{"formula": "Zr2CS MAX phase", "case": "neutral vacant Zr site (Va_{Zr}), vs. pure elements, 32 atoms/cell", "xc": "DFT-r2SCAN", "ΔE_f [eV]": 4.56}
{"formula": "trigonal HfTa2C3 (hafnium tantalum carbide)", "sg": "P-3m1, no. 164", "case": "neutral Ta antisite on the Hf site (Ta_{Hf}), vs. pure elements, 24 atoms/cell", "xc": "DFT (LDA)", "remark": "doubtful: it includes the strain energy of another functional's geometry", "ΔE_f [eV]": 0.97}
{"formula": "trigonal Hf2TiC3 (hafnium titanium carbide)", "sg": "P-3m1, no. 164", "case": "neutral vacant Ti site (Va_{Ti}), vs. pure elements, 24 atoms/cell", "xc": "DFT-PBEsol", "ΔE_f [eV]": 9.36}
{"formula": "monoclinic Ga7AlAs8 (gallium aluminum arsenide)", "sg": "Cm, no. 8", "case": "neutral vacant Ga site (Va_{Ga}) (site 1 of 5), vs. pure elements, 32 atoms/cell", "xc": "DFT (LDA)", "remark": "doubtful: it includes the strain energy of another functional's geometry", "ΔE_f [eV]": 3.59}
{"formula": "rhombohedral Cd3ZnSSe3", "sg": "R3m, no. 160", "case": "neutral vacant Zn site (Va_{Zn}), vs. pure elements, 32 atoms/cell", "xc": "DFT-PBE", "ΔE_f [eV]": 3.53}
{"formula": "orthorhombic ZrSiO4", "sg": "Imm2, no. 44", "case": "neutral vacant Si site (Va_{Si}), vs. pure elements, 36 atoms/cell", "xc": "DFT-PBEsol", "ΔE_f [eV]": 13.47}
{"formula": "hexagonal antiperovskite LiBa3N", "case": "neutral vacant N site (Va_{N}), vs. pure elements, 30 atoms/cell", "xc": "DFT (LDA)", "remark": "doubtful: it includes the strain energy of another functional's geometry", "ΔE_f [eV]": 2.53}
{"formula": "tetragonal WGeSi", "sg": "I4mm, no. 107", "case": "neutral vacant W site (Va_{W}), vs. pure elements, 27 atoms/cell", "xc": "PET-OMat-S (machine-learned potential)", "ΔE_f [eV]": 2.41}
{"formula": "tetragonal RhPb2 intermetallic", "sg": "I4/mcm, no. 140", "case": "neutral vacant Rh site (Va_{Rh}), 24-atom cell, Rh-rich growth conditions", "xc": "DFT-PBE", "ΔE_f [eV]": 0.25}
{"formula": "B-Ta2O5", "case": "neutral vacant O site (Va_{O}) (site 2 of 3), 28-atom cell, Ta-rich growth conditions", "xc": "DFT-PBEsol", "ΔE_f [eV]": 2.34}
{"formula": "MgCd", "sg": "P3m1", "case": "neutral Cd vacancy (site 1 of 3), 24-atom cell, Mg-rich", "xc": "DFT-PBE", "remark": "doubtful", "ΔE_f [eV]": 0.46}
{"formula": "cubic Ba2ZnMoO6 (barium zinc molybdenum oxide)", "sg": "Fm-3m, no. 225", "case": "neutral vacant Zn site (Va_{Zn}), vs. pure elements, 40 atoms/cell", "xc": "DFT-PBEsol", "remark": "doubtful", "ΔE_f [eV]": 5.83}
{"formula": "orthorhombic TiSi2O6", "sg": "C222, no. 21", "case": "neutral vacant O site (Va_{O}) (next to 2 Si), vs. pure elements, 36 atoms/cell", "xc": "DFT-r2SCAN", "ΔE_f [eV]": 5.86}
{"formula": "InAlO3", "sg": "P63/mmc", "case": "neutral In vacancy, 30-atom cell, from the pure elements", "xc": "DFT (LDA)", "remark": "doubtful: it includes the strain energy of another functional's geometry", "ΔE_f [eV]": 9.26}
{"formula": "rhombohedral Li2TaNbO6 (lithium tantalum niobium oxide)", "sg": "R-3, no. 148", "case": "neutral Ta antisite on the Nb site (Ta_{Nb}), vs. pure elements, 40 atoms/cell", "xc": "DFT-PBE", "remark": "doubtful: it includes the strain energy of another functional's geometry", "ΔE_f [eV]": -0.81}
{"formula": "monoclinic GaAl5P2Sb4", "sg": "Cm, no. 8", "case": "neutral native Ga interstitial (Ga_{i}), vs. pure elements, 36 atoms/cell", "xc": "DFT-r2SCAN", "remark": "doubtful: it includes the strain energy of another functional's geometry", "ΔE_f [eV]": 2.02}
{"formula": "rhombohedral KLiTa2O6 (potassium lithium tantalum oxide)", "sg": "R3, no. 146", "case": "neutral Li antisite on the Ta site (Li_{Ta}) (site 2 of 2), vs. pure elements, 30 atoms/cell", "xc": "DFT-PBEsol", "remark": "doubtful", "ΔE_f [eV]": 11.95}
{"formula": "trigonal Zr2CN", "sg": "P-3m1, no. 164", "case": "neutral vacant C site (Va_{C}) (site 1 of 2), vs. pure elements, 36 atoms/cell", "xc": "DFT-PBEsol", "remark": "doubtful: it includes the strain energy of another functional's geometry", "ΔE_f [eV]": 1.29}
{"formula": "monoclinic Ti3MoSi2C6", "sg": "C2, no. 5", "case": "neutral vacant C site (Va_{C}) (site 1 of 3), vs. pure elements, 36 atoms/cell", "xc": "r2SCAN+SOC", "remark": "doubtful: it includes the strain energy of another functional's geometry", "ΔE_f [eV]": 1.50}
{"formula": "monoclinic TaNb3Se8 (tantalum niobium selenide)", "sg": "P2/m, no. 10", "case": "neutral vacant Se site (Va_{Se}) (site 4 of 4), vs. pure elements, 24 atoms/cell", "xc": "DFT-PBE", "remark": "doubtful: it includes the strain energy of another functional's geometry", "ΔE_f [eV]": 2.52}
{"formula": "TaWMo2Si8", "sg": "Pmmm", "case": "neutral O interstitial, 24-atom cell, from the pure elements", "xc": "DFT-r2SCAN", "ΔE_f [eV]": 0.59}
{"formula": "IrCu2Al3", "sg": "Cmmm", "case": "neutral Ir vacancy, 24-atom cell, from the pure elements", "xc": "DFT (LDA)", "remark": "doubtful: it includes the strain energy of another functional's geometry", "ΔE_f [eV]": 1.95}
{"formula": "rock salt LaSb", "sg": "Fm-3m, no. 225", "case": "neutral vacant La site (Va_{La}), 32-atom cell, Sb-rich growth conditions", "xc": "DFT-PBEsol", "remark": "doubtful: it includes the strain energy of another functional's geometry", "ΔE_f [eV]": 3.01}
{"formula": "monoclinic Ga3AlSb4 (gallium aluminum antimonide)", "sg": "Pm, no. 6", "case": "neutral Al antisite on the Ga site (Al_{Ga}) (site 2 of 6), vs. pure elements, 32 atoms/cell", "xc": "DFT (LDA)", "remark": "doubtful: it includes the strain energy of another functional's geometry", "ΔE_f [eV]": -0.09}
{"formula": "cubic ThB6 (thorium boride)", "sg": "Pm-3m, no. 221", "case": "neutral H interstitial (H_{i}), 28-atom cell, B-rich growth conditions", "xc": "PET-MAD-S 1.6 (machine-learned potential)", "ΔE_f [eV]": 1.14}
{"formula": "trigonal GaBP2", "sg": "P3m1, no. 156", "case": "neutral B antisite on the P site (B_{P}) (next to 3 B and 1 Ga), vs. pure elements, 36 atoms/cell", "xc": "PET-OMat-S (machine-learned potential)", "ΔE_f [eV]": 2.50}
{"formula": "rhombohedral Li2CdSnGe2 (lithium cadmium tin germanide)", "sg": "R3m, no. 160", "case": "neutral vacant Li site (Va_{Li}) (10-fold site), vs. pure elements, 24 atoms/cell", "xc": "DFT-PBE", "remark": "doubtful: it includes the strain energy of another functional's geometry", "ΔE_f [eV]": 0.95}
{"formula": "hexagonal WVS2Se2", "sg": "P-6m2, no. 187", "case": "neutral vacant W site (Va_{W}), vs. pure elements, 24 atoms/cell", "xc": "DFT (LDA)", "remark": "doubtful: it includes the strain energy of another functional's geometry", "ΔE_f [eV]": 4.75}
{"formula": "monoclinic Ge7Si", "sg": "C2/m, no. 12", "case": "neutral Si antisite on the Ge site (Si_{Ge}) (site 5 of 5), 32-atom cell, Ge-rich growth conditions", "xc": "RPBE", "remark": "doubtful: it includes the strain energy of another functional's geometry", "ΔE_f [eV]": -0.59}
{"formula": "orthorhombic NaCuSe (sodium copper selenide)", "sg": "Cmme, no. 67", "case": "neutral vacant Na site (Va_{Na}), +0.8% biaxial (110) strain, 24-atom supercell, elemental reference states", "xc": "PET-MAD-S 1.6+D3(BJ) (machine-learned potential)", "ΔE_f [eV]": 1.74}
{"formula": "layered hexagonal AlN", "sg": "P63/mmc", "case": "neutral H interstitial, 48-atom cell, N-rich", "xc": "DFT-r2SCAN", "remark": "doubtful: it includes the strain energy of another functional's geometry", "ΔE_f [eV]": 3.16}
{"formula": "CuPt-ordered GaInAs2", "sg": "R3m, no. 160", "case": "neutral vacant In site (Va_{In}), vs. pure elements, 28 atoms/cell", "xc": "PET-OMAD-S (machine-learned potential)", "ΔE_f [eV]": 2.70}